DFT results

SnS-type single-layer SnGeSSe (top sublayer Ge + S, bottom sublayer Sn + Se), fixed-cell uniform switching path, s the path length in the coordinates of every atom
functional: r²SCAN+rVV10
remark: not checked against measurements
off-centre displacement of the metal atoms along the armchair axis at s = 1.6 Å: -0.44 angstrom
off-centre displacement of the metal atoms along the armchair axis at s = 1.78 Å: -0.53 angstrom
off-centre displacement of the metal atoms along the armchair axis at s = 1.99 Å: -0.60 angstrom